DFT results

- MnAu2Al [No. 123], neutral Au-site vacancy (VAu), periodic cell with 32 atoms: HSE06 (remark: not the ground state) mean density of states in a window of roughly ±0.4 eV centred on EF 0.301 states/eV per atom, spin polarisation in the vicinity of the Fermi level -18.49 %, total spin moment per cell 35.5 μB, largest local spin magnetic moment μ_spin 4.464 μB
- YPdAs2 [C2/m]: PBEsol mean density of states in a window of roughly ±0.4 eV centred on EF 0.634 states/eV per atom
- Ti2Ru3Ir3Al4 [No. 44], neutral antisite Al on the Ru sublattice (AlRu) (site 2 of 3), periodic cell with 24 atoms: rev-vdW-DF2 mean density of states in a window of roughly ±0.4 eV centred on EF 0.213 states/eV per atom
- GdFeSi [No. 129], In-for-Si substitution (InSi), substitution level 1/8: PBEsol mean density of states in a window of roughly ±0.4 eV centred on EF 0.950 states/eV per atom, spin polarisation in the vicinity of the Fermi level -5.93 %, total spin moment per cell 59.29 μB, largest local spin magnetic moment μ_spin 7.066 μB